| formula | space group | system | method | remark | result |
|---|---|---|---|---|---|
| MgInAlO4 | R3m | neutral oxygen vacancy (next to 3 In and 1 Mg), 28-atom simulation cell | HSE06@PBE | - | theoretical widest gap in the density of states around EF 2.276 eV; theoretical energy separation between the highest filled and lowest empty states 2.276 eV |
| Li2Sr2CTe | Pmn21 | - | HSE06@PBE | - | theoretical widest gap in the density of states around EF 1.190 eV; theoretical energy separation between the highest filled and lowest empty states 1.190 eV |
| Ge3Si11 | Cm | substitutional tin impurity at the germanium site (site 2 of 3), 1 in every 6 substituted | DFT-HSE06 | doubtful: the k-points may have missed a band edge, or a crossing of bands | theoretical widest gap in the density of states around EF 1.086 eV; theoretical energy separation between the highest filled and lowest empty states 1.086 eV |
| GeSb2S4 | R3m | - | LAK | - | theoretical widest gap in the density of states around EF 0.286 eV; theoretical energy separation between the highest filled and lowest empty states 0.286 eV |
| ordered In0.5Ga0.5Se | P-6m2 | neutral fluorine in an interstitial position, 32-atom simulation cell | PBE+D3(BJ) | - | theoretical widest gap in the density of states around EF 0.396 eV; theoretical energy separation between the highest filled and lowest empty states 0.000 eV |
| Al8Se5S3 | P3m1 | Sn substituting for Al (site 5 of 8), 1 in 24 | r²SCAN0 | - | theoretical widest gap in the density of states around EF 1.502 eV; theoretical energy separation between the highest filled and lowest empty states 0.000 eV; highest spin magnetic moment among all atomic sites 0.038 Bohr magnetons |
| HCaOCl | P63mc | substitutional phosphorus impurity at the oxygen site, doped with 12.5% phosphorus | HSE06+D3(BJ) | - | theoretical widest gap in the density of states around EF 2.964 eV; theoretical energy separation between the highest filled and lowest empty states 1.155 eV; net magnetic moment of the simulation cell (spin only) 1 Bohr magnetons; highest spin magnetic moment among all atomic sites 0.361 Bohr magnetons |
| ordered Ge0.25Si0.75 | P3m1 | substitutional arsenic impurity at the germanium site, (0001)-oriented, in-plane biaxial strain of -1.5%, 1 of 9 sites doped | DFT-r2SCAN | - | theoretical widest gap in the density of states around EF 0.424 eV; theoretical energy separation between the highest filled and lowest empty states 0.000 eV |